First-principles data

[PBEsol] intermetallic Sc₇In [Fm3̄m], neutral V_Sc (next to 12 Sc), supercell size: 32 atoms: density of states N(E) averaged over approximately E_F ± 0.4 eV = 1.711 states/eV per atom